Ge2S2SeSn2Te (No. 6), uniaxial strain ∥ [001]: -1.6% by DFT-LDA (remark: doubtful: the k-points may have missed a band edge, or a crossing of bands) → computed smallest direct gap 0.547 eV
PtS2Se2Sn (No. 44) by DFT (PBE) → bulk modulus 38 GPa
In3Sb2As (P3m1) by r2SCAN meta-GGA → volume 33.0 Å³/atom
IrPt3Si4 (No. 6), (001) in-plane biaxial strain of -2.25% by DFT (PBEsol) → density of states within about 0.2 eV of the Fermi level 0.239 states/eV per atom
GePdPtSi (No. 6), +2.4% [100] uniaxial strain, lateral dimensions fixed by r2SCAN meta-GGA → density of states within about 0.2 eV of the Fermi level 0.272 states/eV per atom, energy relative to the unstrained cell 6.248 meV/atom, uniaxial stress, positive in tension 5.361 GPa
GeSn (No. 166) by RPBE → computed band gap 0.00 eV
CPbSnV (No. 156) by r2SCAN meta-GGA (remark: doubtful: it includes the strain energy of another functional's geometry) → energy of formation 0.67 eV/atom
VMoC2 (P4/mmm) by DFT (PBEsol) → bulk modulus 345 GPa
Si3Sn (No. 31) by SevenNet-0 (machine-learned potential) → lowest optical phonon at the zone centre (negative if imaginary) 69.12 cm⁻¹
InGaSe2 (P4/mmm) by PET-MAD-S 1.6 (machine-learned potential) → elastic constant C44 21.01 GPa
Ge3Pb (No. 115) by PET-OMat-S (machine-learned potential) → elastic constant C44 31.49 GPa, Poisson's ratio (Hill average) 0.283, longitudinal speed of sound in a polycrystal 3.543 km/s, transverse speed of sound in a polycrystal 1.949 km/s, elastic Debye temperature 211.6 K
BaSrRu2O6 (Imm2), at 20 GPa by DFT (PBEsol) → density of states within about 0.2 eV of the Fermi level 0.633 states/eV per atom, spin polarisation near the Fermi level 6.11 %, largest spin moment on one atom 0.617 μB
As5Mo3TaW (No. 156) by MS2 → computed band gap 0.00 eV
AlInN2 (No. 156) by PET-OMat-S+D3(BJ) (machine-learned potential) → volume 13.0 Å³/atom
Se5Te3W4 (No. 8) by optB88-vdW (remark: doubtful: it includes the strain energy of another functional's geometry) → energy of formation -0.28 eV/atom
GeIrNiSi (No. 6) by SCAN → density of states within about 0.2 eV of the Fermi level 0.326 states/eV per atom
HgPbTe2 (No. 166) by LAK → density of states within about 0.2 eV of the Fermi level 0.311 states/eV per atom, mean Fermi velocity 6.124 10⁵ m/s
AuI (P42/ncm) by rev-vdW-DF2 → elastic constant C33 23.93 GPa, elastic constant C44 7.68 GPa, Poisson's ratio (Hill average) 0.310
W4MoN5 (Cm) by DFT (PBE) → shortest distance from W to its first shell of neighbours 2.151 Å, longest distance from W to its first shell of neighbours 2.219 Å
ScAl3N4 (Pm-3m) by r2SCAN meta-GGA → computed smallest direct gap 2.610 eV
InSe, two-dimensional crystal by r2SCAN meta-GGA → electron affinity 4.24 eV
GeN4OSeSi3 (No. 1), (100) in-plane biaxial strain of +1.5% by DFT (PBEsol) (remark: doubtful: the cell isn't fully relaxed) → volume 13.4 Å³/atom
Cr4Ge2Si2Sm3 (No. 71) by DFT (PBE) → volume 18.9 Å³/atom
C2CoN2S2, two-dimensional crystal, uniaxial ΔL/L0 = +1.5% along the in-plane direction orthogonal to a shortest lattice vector by DFT (PBE) → work function 4.87 eV